Computed values

C6H13InO3 [P1]
functional: r2SCAN+rVV10
hole effective mass at 7° from the b axis: 11 m0
hole effective mass mh* at 19° to the [101] axis: 30 m0
hole effective mass mh* at 14° to the [10−1] axis: 36 m0

Cs2KPaF8 [I-4m2, No. 119]
functional: DFT-r2SCAN
m* of holes parallel to the (001) plane: 30 m0

PdRuCl6 [C2/m, No. 12]
functional: r2SCAN+rVV10
hole effective mass perpendicular to the bc plane: 0.48 m0
hole effective mass along c: 3.9 m0

Cs3InO3 [C2/m, No. 12]
functional: r2SCAN+rVV10
hole effective mass at 7° from the a axis: 4.1 m0
effective mass of holes at 7° to the ab-plane normal: 7.8 m0
b-axis hole mass mh,b: 9.0 m0

FrTl3Cl4 [Cmmm, No. 65]
functional: r2SCAN+rVV10
hole effective mass along a: 1.2 m0
hole effective mass along c: 1.2 m0
b-axis hole mass mh,b: 1.8 m0

BaCaMnS3 [Pnma, No. 62]
functional: DFT-r2SCAN
hole effective mass along c: 3.2 m0
hole effective mass along a: 4.4 m0
b-axis hole mass mh,b: 15 m0

C13H11ClO3S [P-1]
functional: r2SCAN+rVV10
hole effective mass at 2° from the a axis: 1.7 m0
mh* (12° from c): 28 m0

RbTlZnBr4 [P2_1/m, No. 11]
functional: r2SCAN+rVV10
b-axis hole mass mh,b: 1.6 m0
hole effective mass at 6° from the a axis: 2.7 m0
effective mass of holes at 6° to the ab-plane normal: 3.7 m0

Rb2NdYSe4 [P2/m]
functional: r2SCAN+rVV10
hole effective mass along a: 0.54 m0
b-axis hole mass mh,b: 0.54 m0
hole effective mass mh* normal to the (001) plane: 3.2 m0

Y4N2Te2S [C2/m, No. 12]
functional: DFT-r2SCAN
b-axis hole mass mh,b: 0.18 m0
hole effective mass at 6° from the a axis: 0.82 m0
effective mass of holes at 6° to the ab-plane normal: 2.6 m0

AgAlS2 [R-3m, No. 166]
functional: DFT-r2SCAN
m* of holes parallel to the (001) plane: 0.65 m0
hole effective mass along c: 1.1 m0

LiTlPo [P4/nmm, No. 129]
functional: r2SCAN+rVV10
m* of holes parallel to the (001) plane: 0.26 m0
hole effective mass along c: 1.3 m0

Yb(IO3)3·2H2O [P-1, No. 2]
functional: r2SCAN+rVV10
hole effective mass at 11° from the a axis: 5.8 m0
hole effective mass at 9° from the b axis: 15 m0
effective mass of holes at 2° to the ab-plane normal: 36 m0

PuVF6 [P-1, No. 2]
functional: r2SCAN+U
hole effective mass mh* at 14° to the [11−1] axis: 36 m0

Li4GaRuO6 [C2, No. 5]
functional: DFT-r2SCAN
b-axis hole mass mh,b: 2.9 m0
hole effective mass at 14° from the a axis: 6.5 m0
effective mass of holes at 14° to the ab-plane normal: 9.7 m0

Li7Mn5O12 [P-1, No. 2]
functional: r2SCAN+U
hole effective mass at 4° from the b axis: 2.1 m0
hole effective mass at 13° from the normal to the bc plane: 9.6 m0

InF [Pbcm]
functional: r2SCAN+rVV10
hole effective mass along c: 0.16 m0
b-axis hole mass mh,b: 0.78 m0
hole effective mass along a: 1.3 m0

LiHgPd2F8 [C2/m, No. 12]
functional: DFT-r2SCAN
hole effective mass along c: 3.4 m0

K2(NH3)H2 [Cm, No. 8]
functional: r2SCAN+rVV10
effective mass of holes at 16° to the ab-plane normal: 1.2 m0
b-axis hole mass mh,b: 2.0 m0
hole effective mass at 16° from the a axis: 4.0 m0

TlFe2S3 [P2_1/m, No. 11]
functional: DFT-r2SCAN
mh* (6° from c): 1.6 m0
hole effective mass at 6° from the normal to the bc plane: 3.0 m0
b-axis hole mass mh,b: 3.6 m0

Cs2UO2Se2 [C2/m, No. 12]
functional: r2SCAN+rVV10
hole effective mass at 19° from the a axis: 2.2 m0
b-axis hole mass mh,b: 4.4 m0
effective mass of holes at 19° to the ab-plane normal: 5.3 m0

La2ZnZrO6 [R-3, No. 148]
functional: DFT-r2SCAN
m* of holes parallel to the (001) plane: 1.3 m0
hole effective mass along c: 1.5 m0

HoICl2 [C2/m, No. 12]
functional: r2SCAN+rVV10
hole effective mass mh* normal to the (001) plane: 3.2 m0
hole effective mass along a: 12 m0
b-axis hole mass mh,b: 20 m0

K3LiPb2O6 [C2/m, No. 12]
functional: DFT-r2SCAN
hole effective mass at 5° from the a axis: 2.8 m0
b-axis hole mass mh,b: 4.0 m0
effective mass of holes at 5° to the ab-plane normal: 7.2 m0

ScSBr [Pmmn]
functional: r2SCAN+rVV10
hole effective mass along a: 0.39 m0
b-axis hole mass mh,b: 0.69 m0
hole effective mass along c: 4.6 m0

Na3WH8 [I-42m, No. 121]
functional: DFT-r2SCAN
m* of holes parallel to the (001) plane: 10 m0
hole effective mass along c: 15 m0

LiBe2AsH2 [P2_1/m, No. 11]
functional: DFT-r2SCAN
mh* (13° from c): 0.47 m0
hole effective mass at 13° from the normal to the bc plane: 1.5 m0
b-axis hole mass mh,b: 2.9 m0

Cr3TeO8 [P6_3mc, No. 186]
functional: r2SCAN+U
m* of holes parallel to the (001) plane: 2.7 m0
hole effective mass along c: 16 m0

Eu4B4O11F2 [C2/c]
functional: DFT-r2SCAN
hole effective mass along c: 4.1 m0
b-axis hole mass mh,b: 11 m0
hole effective mass along a: 18 m0

YFePoO6 [P-31c]
functional: r2SCAN+U
m* of holes parallel to the (001) plane: 7.4 m0
hole effective mass along c: 12 m0

Rb2MnSnI6 [R-3]
functional: r2SCAN+U+rVV10
m* of holes parallel to the (001) plane: 2.0 m0
hole effective mass along c: 1.7 m0

ordered Mg0.5Zn0.5Te [P3m1, No. 156]
functional: r2SCAN+rVV10
m* of holes parallel to the (001) plane: 0.80 m0
hole effective mass along c: 1.7 m0